DFT results

AsSbSeTe2 in #44 was studied in r2SCAN, where its average DOS within approximately ±0.2 eV of the Fermi level equals 0.502 states/eV per atom.
VTiN2 in P-3m1 was studied in LDA, where its average DOS within approximately ±0.2 eV of the Fermi level equals 0.791 states/eV per atom, its mean Fermi velocity ⟨vF⟩ equals 2.606 10⁵ m/s, its largest on-site spin moment equals 0.000 μ_B, its G_VRH equals 202.8 GPa, its E_Hill equals 504.1 GPa and its C11 equals 536.3 GPa.